Calculated properties

Ba₂SrSb₂ [P-3m1] / HSE06 hybrid DFT / calculated minimum direct band gap: 1.086 eV / harmonic average of the effective mass of holes over crystal directions: 0.308 mₑ
CdHg₄Se₂Te₃ [I-4m2] / DFT (PBEsol) / calculated bandgap: 0.00 eV
Co4Pd [R-3m], (11-20) surface, 7.6 Å film / DFT (PBEsol) / work function Φ: 4.58 eV
TaCo₂In [Fm-3m] / r2SCAN meta-GGA / lattice parameter a: 6.128 Å / mass per unit volume: 11.94 g/cm3 / average distance from each atom to its closest neighbor: 2.654 Å / smallest interatomic separation: 2.654 Å
CoSb2-type iridium pernitride, Cr-on-Ir substitution, 1 in 16 / LMBJ (remark: doubtful: the moment doesn't fit the electron count, so bands are partly filled on this k-mesh) / total spin magnetic moment of the cell: 2.852 μ_B / maximum atom-resolved spin moment: 2.507 μ_B
LaRhAl5 [P4/mmm], neutral H interstitial, 28-atom cell, from the pure elements / DFT (PBEsol) / formation energy: -0.02 eV
InAl₂PSb₂ (11-20) [P3m1], 6.4 Å film / DFT (PBEsol) / E_vac − E_CBM: 4.84 eV
hexagonal GST-147 [P-3m1], Mn-on-Ge substitution, 1 in 4 / r2SCAN meta-GGA / calculated widest gap in the density of states around EF: 0.413 eV / calculated gap between the highest occupied and lowest unoccupied levels: 0.413 eV; vs experimental value: GeSb4Te7 (amorphous): optical gap = 0.5 eV (film, optical transmission)